Simulation summary

Task: estimate the r2SCAN on r2SCAN+rVV10 geometries result for a surface Ir atom (bonded to O and 9 Ir, and to O of the adsorbate; 1.1 Å below the adsorbate-free surface's top heavy atom; one of 2 alike) beside intact adsorbed HCHO on O-covered Ir(111) (0.25 ML, fcc sites, 2×2) (coverage 0.98 per nm²) (remark: at best metastable, as a reacted form is lower).
Answer: ground-state Bader charge of Ir 0.42 e and q_Bader(Ir) with the core hole (hole charge included) 0.24 e